RPBE on r²SCAN geometries gives niobium interstitial in amorphous Ru₇₂B₂₈ (relaxed from the largest voids, site-averaged) (remark: not checked against measurements; a learned potential made the glass) a heat of solution relative to bulk Nb of -0.33 eV.
r²SCAN gives rhodium interstitial in amorphous MgAl₂O₄ (in charge state +1, EF = (E_VBM + E_CBM)/2, averaged over the most favourable site per cell) (remark: not checked against measurements; a learned potential made the glass) a heat of solution relative to bulk Rh of 3.02 eV and an incorporation energy relative to an isolated Rh atom of -2.39 eV.
optB86b-vdW on r²SCAN geometries gives a Zn-on-N substitution in NbN [P6̄m2, hexagonal] (remark: not checked against measurements) a dissolution energy of Zn with bulk Zn and N₂ as reference states of 8.50 eV.
r²SCAN+rVV10 predicts that one Ar atom in As₂Se₃ (amorphous) (lowest-energy site in one cell, centered 2.69 Å from the nearest atom of the pristine glass, shortest contact Ar–Se 3.35 Å) (remark: not checked against measurements; a learned potential made the glass) has a solution energy (relative to the free gas, negative if bound) of 0.02 eV and a ZPE correction to the solution energy of 0.02 eV.
r²SCAN gives the F–vacancy complex in Hf [P6₃/mmc, hexagonal] (F coordinated by 3 Hf, vacancy formation energy included, F referenced to gas-phase F₂) (remark: not checked against measurements) a solution energy without ZPE correction of -2.10 eV and a ZPE-corrected solution energy of -2.08 eV.
HSE06 on r²SCAN geometries predicts that an Ir atom inserted into amorphous SiBCN containing 8% H (in charge state -1, EF = (E_VBM + E_CBM)/2, averaged over the most favourable site per cell) (remark: not checked against measurements; the glass is a bond-switching model; the guest binds to a flaw of the glass in some cells; the glass settled further in some cells) has an incorporation energy relative to an isolated Ir atom of -6.80 eV.
PBEsol on rescaled r²SCAN geometries predicts that the V_Ta–P complex in TaC [Fm3̄m, cubic] (P adjacent to 3 C, relative to the defect-free crystal and gas-phase P2, pure Ta as reservoir for the removed Ta) (remark: not checked against measurements) has a solution energy without ZPE correction of 3.27 eV and a heat of solution with the ZPE correction calculated in r2SCAN of 3.30 eV.
HSE06 on r²SCAN geometries gives one Sb interstitial in phosphorus-doped silica glass with one P per eight Si (in charge state +2, EF = (E_VBM + E_CBM)/2, averaged over the most favourable site per cell) (remark: not checked against measurements; the glass is a bond-switching model) an incorporation energy relative to an isolated Sb atom of 1.06 eV.